First-principles data

We ran rev-vdW-DF2 on NiCl2_ad → NiCl_ad + Cl_ad on δ-Ni2Si (100) (Ni-terminated, axes b < a < c) and found that its stretched Ni-Cl bond length in the TS geometry (bond breaking) is 2.87 Å, its ν_imag of the transition state (magnitude, slab frozen) is 103 cm^-1, its transition-state net Bader charge of the adsorbate is -0.87 e and its zero-point vibrational energy correction to the forward reaction barrier is -0.01 eV.
When the reaction of adsorbed NiCl with adsorbed H to give adsorbed Ni and adsorbed HCl on the Ni/Si-terminated (111) surface of NiSi is calculated with rev-vdW-DF2, the stretched Ni-Cl bond length in the TS geometry (bond breaking) is 4.55 Å, the transition-state Cl–H distance for the bond being formed is 1.62 Å, the ν_imag of the transition state (magnitude, slab frozen) is 772 cm^-1, the transition-state net Bader charge of the adsorbate is -0.68 e and the zero-point vibrational energy correction to the forward reaction barrier is -0.11 eV.